First-principles data

Q: What does r2SCAN+rVV10 give for cubic InBi$_3$ [Pm$\bar{3}$m]?
A: The net magnetic moment μ is 0.00 μB/atom.

Q: What does r²SCAN give for tetragonal Sr$_3$YO$_4$ [I4/mmm]?
A: The V/N is 16.1 Å³/atom.

Task: estimate the Meep, on r2SCAN result for Bi2PoO2 [I4/mmm].
Answer: ER of the wire-grid polarizer (WGP) at 365 nm 37.1 dB and transmission of the wire grid at 365 nm 63 %

Q: What does r²SCAN give for the tetragonal GaZr$_2$NbO$_8$ (1 0 0) surface [I$\bar{4}$2m]?
A: The surface energy per unit area is 1.32 J/m².

Task: estimate the r²SCAN result for the tetragonal HfMoN (0 0 1) surface [P4/nmm].
Answer: surface energy per unit area 1.57 J/m²

Task: estimate the r²SCAN result for the orthorhombic Pd$_2$B (1 2 0) surface [Pnnm].
Answer: surface energy per unit area 1.59 J/m²

Task: estimate the r²SCAN result for the orthorhombic Y$_3$Ni$_3$InSb$_2$ (1 2 1) surface [Imm2] (no spin).
Answer: surface energy per unit area 1.27 J/m²

Task: estimate the HSE result for orthorhombic Na$_2$NiF$_4$ [Pbam].
Answer: calculated bandgap energy 6.24 eV

Task: estimate the r²SCAN result for triclinic La$_8$LuSc$_5$Al$_2$O$_{24}$ [P$\bar{1}$].
Answer: ε$_s$ 29.9

Task: estimate the r²SCAN result for cubic MgHf$_3$CN$_3$ [Pm$\bar{3}$m].
Answer: minimum plasma frequency over polarization directions 4.88 eV, plasma frequency anisotropy ω$_p$,mid/ω$_p$,max along the principal axes 1, integrated solar absorptance A$_{sol}$ of an optically flat surface 56 %, T$_{vis}$ (daylight, 10 nm thick film) 75 %, −ε′/ε″ (633 nm) 0.00 and optical reflectance for 633 nm light 19 %

Task: estimate the HSE result for monoclinic Mg$_3$(SeO$_4$)$_2$F$_2$ [P2$_1$/c].
Answer: ΔH$_f$ -1.91 eV per atom

Q: What does r²SCAN give for trigonal MgGe$_3$O$_6$ [P312]?
A: The V/N is 12.3 Å³/atom.